First-principles data

Task: estimate the r2SCAN+rVV10 result for amorphous Zn0.4In0.34Sn0.26Ox (remark: a learned potential made the glass; this method failed its lab check; its conductivities tend to be low).
Answer: Allen-Feldman thermal conductivity (600 K) 0.884 W/(m K)

Q: What does r2SCAN+rVV10 give for amorphous Ge0.48Te0.37S0.15 (remark: a learned potential made the glass; this method failed its lab check; its conductivities tend to be low)?
A: The Allen-Feldman thermal conductivity (100 K) is 0.163 W/(m K), the Allen-Feldman thermal conductivity (150 K) is 0.172 W/(m K), the Allen-Feldman thermal conductivity (200 K) is 0.176 W/(m K), the Allen-Feldman thermal conductivity (250 K) is 0.178 W/(m K), the Allen-Feldman thermal conductivity (400 K) is 0.180 W/(m K) and the Allen-Feldman thermal conductivity (500 K) is 0.181 W/(m K).

Q: What does r2SCAN+rVV10 give for amorphous Al54B25Si16Sr5 oxide (remark: a learned potential made the glass; this method failed its lab check; its conductivities tend to be low)?
A: The Allen-Feldman thermal conductivity (100 K) is 0.420 W/(m K), the Allen-Feldman thermal conductivity (150 K) is 0.611 W/(m K), the Allen-Feldman thermal conductivity (200 K) is 0.751 W/(m K), the Allen-Feldman thermal conductivity (250 K) is 0.855 W/(m K), the Allen-Feldman thermal conductivity (400 K) is 1.03 W/(m K) and the Allen-Feldman thermal conductivity (500 K) is 1.09 W/(m K).

Task: estimate the r2SCAN+rVV10 result for amorphous silicon-carbon-nitrogen-hydrogen (28 at.% Si, 61 at.% C, 5 at.% N and 6 at.% H, density 2.060 g/cm³) (remark: a learned potential made the glass; this method failed its lab check; its conductivities tend to be low).
Answer: Allen-Feldman thermal conductivity (100 K) 0.372 W/(m K), Allen-Feldman thermal conductivity (150 K) 0.568 W/(m K), Allen-Feldman thermal conductivity (200 K) 0.707 W/(m K), Allen-Feldman thermal conductivity (250 K) 0.803 W/(m K), Allen-Feldman thermal conductivity (400 K) 0.955 W/(m K) and Allen-Feldman thermal conductivity (500 K) 1.00 W/(m K)

Task: estimate the r2SCAN+rVV10 result for amorphous Si0.77P0.23O2.12 (remark: a learned potential made the glass; this method failed its lab check; its conductivities tend to be low).
Answer: Allen-Feldman thermal conductivity (600 K) 1.06 W/(m K)

Q: What does r2SCAN+rVV10 give for amorphous Ge0.21As0.21S0.58 (remark: a learned potential made the glass; this method failed its lab check; its conductivities tend to be low)?
A: The Allen-Feldman thermal conductivity (100 K) is 0.162 W/(m K), the Allen-Feldman thermal conductivity (150 K) is 0.180 W/(m K), the Allen-Feldman thermal conductivity (200 K) is 0.190 W/(m K), the Allen-Feldman thermal conductivity (250 K) is 0.196 W/(m K), the Allen-Feldman thermal conductivity (400 K) is 0.204 W/(m K) and the Allen-Feldman thermal conductivity (500 K) is 0.206 W/(m K).

Task: estimate the r2SCAN+rVV10 result for amorphous Ge0.15Se0.85 (remark: a learned potential made the glass; this method failed its lab check; its conductivities tend to be low).
Answer: Allen-Feldman thermal conductivity (600 K) 0.133 W/(m K)

Task: estimate the r2SCAN+rVV10 result for amorphous Ge43Si20Se37 (remark: a learned potential made the glass; this method failed its lab check; its conductivities tend to be low).
Answer: Allen-Feldman thermal conductivity (100 K) 0.193 W/(m K), Allen-Feldman thermal conductivity (150 K) 0.212 W/(m K), Allen-Feldman thermal conductivity (200 K) 0.220 W/(m K), Allen-Feldman thermal conductivity (250 K) 0.224 W/(m K), Allen-Feldman thermal conductivity (400 K) 0.230 W/(m K) and Allen-Feldman thermal conductivity (500 K) 0.231 W/(m K)